DFT results

Formula & Symmetry & Theory & Remark & ΔH$_f$ [eV/atom] \\
\hline
Mn2FeZn3 & P4/mmm & SevenNet-l3i5 (machine-learned potential) & not the ground state & 0.04 \\
Ba2RhPdSn4 & Amm2 & SCAN & doubtful: it includes the strain energy of another functional's geometry & -0.76 \\
HgLi$_2$GeTe$_2$S$_2$ & C2 & r2SCAN & - & -0.67 \\
FeVMn$_4$Si$_2$N$_2$ & I422 & PET-OMat-S (machine-learned potential) & - & -0.45 \\
C$_2$H$_6$IAs & Pbca & optB88-vdW & - & -0.20 \\
In$_2$Sc$_2$As$_3$F$_3$ & C2 & r2SCAN & - & -1.89 \\
InAg$_2$Gd & Pm$\bar{3}$m & r2SCAN & doubtful: it includes the strain energy of another functional's geometry & -0.20 \\
AlSe$_2$ & P6$_3$/mmc & OFR2 & doubtful: it includes the strain energy of another functional's geometry & -0.47 \\
PbPt$_5$Ge & P4/mmm & r2SCAN-L & - & -0.24 \\
VCo4Ga3 & Cmcm & r2SCAN & - & -0.24 \\
KRb5Cu2Br4 & C2/m & r2SCAN+SOC & - & -1.16 \\
Pt2SiGe2 & R3m & LDA & doubtful: it includes the strain energy of another functional's geometry & 0.16 \\
Al$_5$Cu$_6$Nb & Cmmm & SG4 & - & -0.15 \\
ordered CaGa$_3$Si$_{0.5}$Ge$_{0.5}$ & Amm2 & PBEsol & - & -0.32 \\
Mg3S2Te & P63mc & PBEsol & - & -1.18 \\
C4H10N2S4 & P21/c & HSE06+D3(BJ) & - & -0.16 \\
UIr6Ge6 & P6/mmm & HSE06 & not the ground state & -0.46 \\
Fe2GaC & P-6m2 & r2SCAN & - & 0.10 \\
Sn$_2$In$_2$AgLiSe$_8$ & Imm2 & AM05 & doubtful: it includes the strain energy of another functional's geometry & -0.52 \\
InHgTeI & P3m1 & SCAN & doubtful: it includes the strain energy of another functional's geometry & -0.43 \\
MgK$_2$Cl$_2$Br$_2$ & I4/mmm & PET-OMat-S (machine-learned potential) & - & -1.94 \\
MgCaPH & P6$_3$mc & HSE06 & doubtful: it includes the strain energy of another functional's geometry & -0.86 \\
Ti$_3$GeO & Cmcm & PBEsol & - & -1.55 \\
InAlTe3 & Pm-3m & LAK & - & 0.09 \\